First-principles data

monoclinic HfO$_2$ (space group P2$_1$/c, no. 14), osmium on the hafnium site, charge -1, spin 1/2, about C1 symmetry, nucleus: O with 3 Hf at 2.07 to 2.12 Å, 2.69 Å from the atom with the most spin
functional: HSE06
net p spin on the atom (in its PAW sphere): 0.033 electrons